compound & case & method & remark & result \\
\hline
amorphous HfO2 with 6.7 OH per 100 Å² of surface & tricarbonyl(trimethylenemethane)ruthenium adsorbed on a full inhibitor layer of acetic acid (bound by AcOH + OH* → C2H3O2* + H2O; 6.7 per nm²), 1.19 nm² supercell & transition-state theory on rev-vdW-DF2//r²SCAN+rVV10 & not checked against measurements; one patch of a glass that a learned potential made; with estimated vibrations & log10 of the rate constant of molecular desorption in s⁻¹ (150 °C) 12.1 \\
clean TiN(100) surface & (2,4-dimethylpentadienyl)(ethylcyclopentadienyl)ruthenium adsorbed on a full inhibitor layer of butanal (bound by butanal → C4H7O* + ½ H2; 5.6 per nm²), 1.78 nm² supercell & transition-state theory on optB88-vdW//r²SCAN+rVV10 & not checked against measurements; with estimated vibrations & log10 of the rate constant of molecular desorption in s⁻¹ (150 °C) 10.1; log10 of the rate constant of molecular desorption in s⁻¹ (250 °C) 11.8; log10 of the rate constant of molecular desorption in s⁻¹ (350 °C) 12.9 \\
bare Mo(110) surface & bis(ethylcyclopentadienyl)ruthenium adsorbed on a full inhibitor layer of ethanol (bound by EtOH → C2H5O* + ½ H2; 5.9 per nm²), 1.54 nm² supercell & transition-state theory on rev-vdW-DF2//r²SCAN+rVV10 & not checked against measurements; with estimated vibrations & log10 of the rate constant of molecular desorption in s⁻¹ (150 °C) 12.6 \\
bare W(110) surface & HfCl4 adsorbed on a full inhibitor layer of 1-hexene (bound by BuCHCH2 → C6H11* + ½ H2; 3.4 per nm²), 1.48 nm² supercell & transition-state theory on rev-vdW-DF2//r²SCAN+rVV10 & not checked against measurements; with estimated vibrations & log10 of the rate constant of molecular desorption in s⁻¹ (150 °C) 12.4 \\
bare Ru(0001) surface & tetrakis(dimethylamido)hafnium adsorbed on a full inhibitor layer of (dimethylamino)trimethylsilane (bound by SiMe3(NMe2) → SiC5H14N* + ½ H2; 1.9 per nm²), 1.57 nm² supercell & transition-state theory on r²SCAN+rVV10 & not checked against measurements; with estimated vibrations & log10 of the rate constant of molecular desorption in s⁻¹ (150 °C) 12.0 \\
amorphous SiO2 with 4.1 OH per nm², carrying the product of O-H* + RuCpEt(CO)2 → O-Ru(C5H5)(CO)2* + C2H6 & H2 adsorbed, 1.45 nm² supercell & transition-state theory on HSE06-D3(BJ)//r²SCAN+rVV10 & not checked against measurements; one patch of a glass that a learned potential made; the precursor's own reaction is doubtful; the slab has a lower form & log10 of the rate constant of molecular desorption in s⁻¹ (350 °C) 13.1; log10 of the rate constant of molecular desorption in s⁻¹ (450 °C) 13.1 \\
H-capped silicon (100)-(2×1) surface, one H on each atom of the dimers & HfI4 adsorbed, 1.18 nm² supercell & transition-state theory on HSE06-D3(BJ)//r²SCAN+rVV10 & not checked against measurements & log10 of the rate constant of molecular desorption in s⁻¹ (150 °C) 8.7; log10 of the rate constant of molecular desorption in s⁻¹ (250 °C) 10.4; log10 of the rate constant of molecular desorption in s⁻¹ (350 °C) 11.5; log10 of the rate constant of molecular desorption in s⁻¹ (450 °C) 12.3 \\
amorphous Si3N4 film surface with NH2 and NH site densities of 4.3 and 4.3 nm⁻², respectively & tricarbonyl(trimethylenemethane)ruthenium adsorbed on a full inhibitor layer of benzenethiol (bound by PhSH + NH2* → C6H5S* + NH3; 3.4 per nm²), 1.16 nm² supercell & transition-state theory on optB88-vdW//r²SCAN+rVV10 & not checked against measurements; one patch of a glass that a learned potential made; the slab has a lower form; with estimated vibrations & log10 of the rate constant of molecular desorption in s⁻¹ (150 °C) 11.2; log10 of the rate constant of molecular desorption in s⁻¹ (250 °C) 12.5 \\